Calculated properties

r²SCAN+U run on MgAl8V3O16 in P1 finished: magnetic moment per atom = 0.00 Bohr magnetons per atom
r²SCAN+U run on CuVO3 in P-1 finished: heat of formation = -1.78 eV/atom
r2SCAN meta-GGA run on BaSr6GdMg8O16 in Pm finished: heat of formation = -2.82 eV/atom
r2SCAN meta-GGA run on Ag20Bi3RhF32 in I-42m finished: calculated band gap Eg = 1.13 eV
r2SCAN meta-GGA run on Hf3Co4Be7Si in Fm-3m finished: bulk modulus B0 = 159 GPa
r2SCAN meta-GGA run on Zn7Ge(SH)8Cl8 in P1 finished: EST (hole) = 1.13 eV, ε_STH − ε_VBM = 2.63 eV
HSE06 hybrid DFT run on Al4CO4 (aluminium tetraoxycarbide) in Cmc2_1 finished: calculated band gap Eg = 4.71 eV
HSE06 hybrid DFT run on Cs2ZnSi4 in Fddd finished: calculated Eg^dir = 1.96 eV, calculated band gap with SOC = 1.80 eV
r²SCAN+rVV10 run on PdAs2 in Pnnm, (010) surface finished: E_surf = 1.23 J/m^2
HSE06 hybrid DFT run on LaY7O12 in C2/c finished: calculated Eg^dir = 5.64 eV, ρ_calc = 5.20 g/cm^3, formation energy with respect to competing phases = 13 meV per atom
HSE06 hybrid DFT run on ordered Sn0.5Ge0.5F4 in C2/m finished: calculated band gap Eg = 6.44 eV
r2SCAN meta-GGA run on Na2PtCuSn2 in P2_1/m finished: average volume per atom = 21.2 Å³ per atom
r2SCAN meta-GGA run on NaHfTaV2Ge2O in P4/nmm finished: average volume per atom = 15.7 Å³ per atom
HSEsol run on CdIn32Sn8S31 in P1 finished: calculated band gap Eg = 1.20 eV
r²SCAN+rVV10 run on CaLaAlGeTe2 in R-3m finished: average volume per atom = 30.2 Å³ per atom
r2SCAN meta-GGA run on Mg2CdF6 in P4_2/mnm finished: heat of formation = -3.38 eV/atom
RPA on RPBE's orbitals, for r²SCAN's lowest face run on MgTiO2 in P-6m2 finished: surface energy γ (RPA) = 1.75 J/m^2
r2SCAN meta-GGA run on CaPd2As2 in I4/mmm finished: ρ_calc = 7.07 g/cm^3, formation energy with respect to competing phases = 15 meV per atom, atomization energy per atom = 4.00 eV/atom, electronic DOS g(EF) = 0.35 per eV per atom
DD-r²SCANH with spin-orbit coupling run on LiAsTeO6 in P-31c finished: excess of the smallest direct bandgap over the fundamental bandgap at the DD-r2SCANH level = 0.22 eV
HSE06 hybrid DFT run on CdZnTeSe in R3m finished: calculated Eg^dir = 1.65 eV, calculated band gap with SOC = 1.38 eV
r²SCAN+rVV10 run on Cs2ScHfO3N in P2_1/m finished: bulk modulus B0 = 60 GPa
r²SCAN+rVV10 run on CsCaGeTe3(0001) slab in P-31m finished: E_vac − E_VBM (semilocal DFT) = 2.51 eV, electron affinity χ from a semilocal functional = 0.68 eV
r2SCAN meta-GGA run on NaMgSiTeSe2 in C2/m finished: calculated band gap Eg = 2.81 eV
r2SCAN meta-GGA run on RbCuSi2 in Fd-3m finished: magnetic moment per atom = 0.00 Bohr magnetons per atom